Simulation summary

## GaCuOS (#156)
GGA-PBEsol results
calculated band gap: 0.0 eV

## 1T-tantalum(IV) sulfide (#164), P = 2 GPa
r²SCAN+rVV10 results
calculated band gap: 0.0 eV